Within DFT (PBEsol), Chevrel-phase Mo$_6$S$_8$Sn (-1.6% strain applied along the [0001] axis) is found to have a strain energy of 2.740 meV atom⁻¹ and an axial stress under uniaxial loading (tensile positive) of -2.945 GPa. Within vdW-DF2, a 2D form of SSeSn (in-plane uniaxial ε = +1.5%, ⊥ shortest lattice translation) is found to have a strain energy of 1.527 meV atom⁻¹ and a uniaxial membrane stress (negative in compression) of 0.700 N/m. Cd$_4$Se$_4$TeZn (No. 160) (+2% strain applied along the [0001] axis) was studied in DFT (PBE), where its strain energy equals 2.009 meV atom⁻¹ and its axial stress under uniaxial loading (tensile positive) equals 1.161 GPa. Within PET-MAD-S 1.6+D3(BJ) (machine-learned potential), In2AlGaSSe3 (P3m1) (+1.6% uniaxial strain along [1-100], other dimensions held) is found to have a strain energy of 1.687 meV atom⁻¹ and an axial stress under uniaxial loading (tensile positive) of 1.280 GPa. Within CHGNet 0.3.0 (machine-learned potential), HfMoN$_2$ (No. 187) (+1% isotropic strain within the (11-20) plane) is found to have a strain energy of 0.813 meV atom⁻¹ and a half-trace of the in-plane stress tensor (compression negative) of 1.092 GPa. AlAsInSb (No. 160) ([0001], [11-20] shear strain component = +2.25%) was studied in PET-OMAD-S (machine-learned potential), where its strain energy equals 0.962 meV atom⁻¹ and its σ$_{shear}$ equals 0.484 GPa. TiW$_3$ (No. 12) (under uniaxial strain of +2% in the [010] direction, other dimensions fixed) was studied in PET-OMat-S (machine-learned potential), where its strain energy equals 6.638 meV atom⁻¹ and its axial stress under uniaxial loading (tensile positive) equals 6.474 GPa. AlAs$_6$Ga$_7$P$_2$ (No. 146) (+2.4% isotropic strain within the (0001) plane) was studied in r2SCAN+D3(BJ), where its strain energy equals 11.32 meV atom⁻¹ and its half-trace of the in-plane stress tensor (compression negative) equals 3.747 GPa. siderite (CFeO$_3$) (+1.6% biaxial strain parallel to (0001), zero out-of-plane strain) was studied in SevenNet-l3i5 (machine-learned potential), where its strain energy equals 4.637 meV atom⁻¹ and its half-trace of the in-plane stress tensor (compression negative) equals 4.383 GPa. InN (under uniaxial strain of +2.4% in the [0001] direction, other dimensions fixed) was studied in WC, where its strain energy equals 5.516 meV atom⁻¹ and its axial stress under uniaxial loading (tensile positive) equals 4.656 GPa. Within r2SCAN+D3(BJ), MoS$_4$W (No. 187) (+1% strain applied along the [0001] axis) is found to have a strain energy of 0.180 meV atom⁻¹ and an axial stress under uniaxial loading (tensile positive) of 0.502 GPa. WMoSSe3 (P3m1) (-2% biaxial strain in the (0001) plane) was studied in GFN1-xTB (tight binding), where its strain energy equals 8.847 meV atom⁻¹ and its half-trace of the in-plane stress tensor (compression negative) equals -3.922 GPa. Within SevenNet-0 (machine-learned potential), C$_2$CrN$_2$W$_3$ (No. 42) (+2.4% isotropic strain within the (001) plane) is found to have a strain energy of 18.97 meV atom⁻¹ and a half-trace of the in-plane stress tensor (compression negative) of 12.03 GPa. Within MACE-MPA-0 (machine-learned potential), a 2D form of Se$_8$VWZr$_2$ (biaxial strain ε$_∥$ = +1.2%) (remark: not the ground state) is found to have a strain energy of 2.397 meV atom⁻¹ and a mean normal membrane stress (tension positive) of 0.833 N/m. zinc-blende InP (F-43m) (+1% biaxial strain in the (001) plane) was studied in PBEsol+D3(BJ), where its strain energy equals 1.368 meV atom⁻¹ and its half-trace of the in-plane stress tensor (compression negative) equals 0.864 GPa. Within MACE-MPA-0 (machine-learned potential), ScAlO3 (R3c) (+1% biaxial strain in the (0001) plane) is found to have a strain energy of 2.837 meV atom⁻¹ and a half-trace of the in-plane stress tensor (compression negative) of 4.492 GPa. Within PET-MAD-S 1.6 (machine-learned potential), Ge$_3$Si (No. 115) (-2% isotropic strain within the (001) plane) is found to have a strain energy of 6.561 meV atom⁻¹ and a half-trace of the in-plane stress tensor (compression negative) of -2.481 GPa. CoCu$_2$Ni$_2$ (No. 160) (+1% isotropic strain within the (0001) plane) was studied in SevenNet-l3i5 (machine-learned potential), where its strain energy equals 2.463 meV atom⁻¹ and its half-trace of the in-plane stress tensor (compression negative) equals 3.406 GPa. AsIn$_2$P (No. 160) (+3% strain applied along the [11-20] axis) was studied in MACE-MPA-0 (machine-learned potential), where its strain energy equals 5.027 meV atom⁻¹ and its axial stress under uniaxial loading (tensile positive) equals 1.892 GPa. InB2N3 (Cm) (+4.5% shear strain between [100] and [010]) was studied in PET-OMAD-S (machine-learned potential), where its strain energy equals 10.15 meV atom⁻¹ and its σ$_{shear}$ equals 6.747 GPa. Within CHGNet 0.3.0 (machine-learned potential), Ge$_3$N$_8$Si$_3$ (No. 6) (-1.5% strain applied along the [100] axis) is found to have a strain energy of 1.229 meV atom⁻¹ and an axial stress under uniaxial loading (tensile positive) of -2.197 GPa. Within optB88-vdW, PbSi$_6$Sn (No. 160) (-1% isotropic strain within the (0001) plane) is found to have a strain energy of 2.356 meV atom⁻¹ and a half-trace of the in-plane stress tensor (compression negative) of -1.591 GPa. Within MACE-MPA-0 (machine-learned potential), RuCuGa4 (Pmmm) (-0.75% biaxial strain in the (001) plane) is found to have a strain energy of 0.849 meV atom⁻¹ and a half-trace of the in-plane stress tensor (compression negative) of -1.137 GPa. Within CHGNet 0.3.0 (machine-learned potential), Ba2TiSnO6 (P4/mmm) (-1.5% biaxial strain in the (001) plane, other dimensions held) is found to have a strain energy of 7.162 meV atom⁻¹ and a half-trace of the in-plane stress tensor (compression negative) of -5.645 GPa. Within CHGNet 0.3.0 (machine-learned potential), a 2D form of Mo$_2$S$_3$Se (biaxial strain ε$_∥$ = -0.8%) is found to have a strain energy of 2.163 meV atom⁻¹ and a mean normal membrane stress (tension positive) of -1.466 N/m. Within PET-MAD-S 1.6 (machine-learned potential), GaInSb$_2$ (No. 156) (-1% isotropic strain within the (10-10) plane) is found to have a strain energy of 1.691 meV atom⁻¹ and a half-trace of the in-plane stress tensor (compression negative) of -0.897 GPa. Within r2SCAN+D3(BJ), Ca$_3$PSb (No. 25) (-2.25% biaxial strain parallel to (010), zero out-of-plane strain) is found to have a strain energy of 8.345 meV atom⁻¹ and a half-trace of the in-plane stress tensor (compression negative) of -1.649 GPa. Al$_6$As$_3$PSb$_2$ (No. 25) (under uniaxial strain of +2.4% in the [010] direction, other dimensions fixed) was studied in MACE-MPA-0+D3(BJ) (machine-learned potential), where its strain energy equals 5.327 meV atom⁻¹ and its axial stress under uniaxial loading (tensile positive) equals 2.886 GPa. Within r2SCAN+rVV10, MoS$_2$Te$_2$W (No. 187) (-1.6% isotropic strain within the (0001) plane) is found to have a strain energy of 7.354 meV atom⁻¹ and a half-trace of the in-plane stress tensor (compression negative) of -3.639 GPa. Within PET-OMat-S (machine-learned potential), a 2D form of InSbSeTe$_2$ (biaxial strain ε$_∥$ = +0.5%) is found to have a strain energy of 0.368 meV atom⁻¹ and a mean normal membrane stress (tension positive) of 0.377 N/m. Within MACE-MPA-0 (machine-learned potential), MoN$_3$W$_2$ (No. 38) (+2% isotropic strain within the (001) plane) is found to have a strain energy of 20.21 meV atom⁻¹ and a half-trace of the in-plane stress tensor (compression negative) of 15.82 GPa. Within DFT (PBE), Ge$_4$SiSn$_3$ (No. 8) (+1% biaxial strain parallel to (001), zero out-of-plane strain) is found to have a strain energy of 1.792 meV atom⁻¹ and a half-trace of the in-plane stress tensor (compression negative) of 1.118 GPa.